First-principles data

| crystal | symmetry | theory | result |
|---|---|---|---|
| cubic I6ReTl2 | Fm-3m | r²SCAN+rVV10 | density 6.70 g/cm³; energy above competing phases 13 meV/atom; cohesive energy 2.73 eV/atom |
| monoclinic AgF7V | P2_1 | r²SCAN+U | density 3.63 g/cm³ |
| tetragonal AlW7 | P4/mmm | DFT (r2SCAN) | density 17.31 g/cm³; cohesive energy 7.36 eV/atom; states at Fermi level 0.528 per eV per atom |
| tetragonal CaH5La | P4/mmm | DFT (r2SCAN) | density 3.73 g/cm³; cohesive energy 3.21 eV/atom |